Si(110) surface with each topmost Si atom bonded to one H atom, etch step (*Si)(*SiH)2SiH + H2O(g) + H2O(g) → (*Si)(*SiH)2Si(OH) + H2(g) + H2O(g) (H2O replacing H, with a second H2O as the proton's relay), lateral cell size: 1.25 nm² by HSE06-D3(BJ)//r2SCAN+rVV10 (remark: its k-points omit Γ, so the gap may be too wide) => theoretical electronic gap of the starting thin slab model, counting surface states 2.51 eV, position of the slab's highest filled level prior to reaction, with the vacuum level set to zero -5.54 eV, vacuum-referenced lowest unoccupied eigenvalue of the slab prior to the step -3.03 eV, theoretical thin-slab energy gap at the reaction saddle point, taking surface states into account 2.43 eV, theoretical E_g (thin slab with surface states, after the step, any gaseous product desorbed) 2.50 eV, highest occupied orbital energy ε_HOMO of the slab relative to E_vac (post-step, any volatile product removed) -5.61 eV
amorphous SiO₂ with a free OH density of 1.4 nm⁻², etch step (*O)3Si(OH) + HF(g) + HF(g) → (*O)2SiF(OH) + *OH + HF(g) (HF breaking the Si-O back bond, with a second HF as the proton's relay), scission of the 1.66 Å bond at the Si with starting Si-O bonds of 1.62, 1.64, 1.64 and 1.66 Å, in-plane cell area 1.45 nm² by HSE06-D3(BJ)//r2SCAN+rVV10 (remark: one patch of a glass that a learned potential made; one site of one small amorphous model; other bonds change too; the surface is metastable, as it has a lower form) => theoretical thin-slab energy gap at the reaction saddle point, taking surface states into account 6.70 eV, theoretical E_g (thin slab with surface states, after the step, any gaseous product desorbed) 7.10 eV, highest occupied orbital energy ε_HOMO of the slab relative to E_vac (post-step, any volatile product removed) -8.61 eV, vacuum-aligned lowest unoccupied level of the product slab, free of gaseous products -1.50 eV